Computed values

crystal & space group & system & functional & average volume per atom [Å^3/atom] \\
\hline
Ga4In3P5As2 & R3m & - & PET-MAD-S 1.6 (machine-learned potential) & 23.3 \\
NbV2P & Cmcm & - & DFT (PBEsol) & 13.8 \\
beta-InSe & P63/mmc & at a pressure of 2 GPa & DFT-LDA & 26.4 \\
Rb2MoBr5I & I4mm & - & SevenNet-l3i5 (machine-learned potential) & 36.5 \\